formula, case, method, remark, lower end of the Ru–Ru bond-length range [angstrom], max. Ru-Ru bond distance [angstrom], distance from surface Ru to the bonded C atom of the adsorbate [angstrom]
bare Ru(0001), "surface Ru atom (bonded to 9 Ru, and to C of the adsorbate; level with the adsorbate-free surface's top heavy atom; one of 3 alike) beside the adsorbed product of the step Ru(dmbd)(CO)3 → C9H9O3Ru* + H* (Ru(dmbd)(CO)3 dissociates at a C-H bond of one of the diene's methyls; dmbd = 2,3-dimethylbutadiene), coverage 0.99 per nm²", r2SCAN+rVV10, the product may have lower forms, 2.57, 2.76, 2.37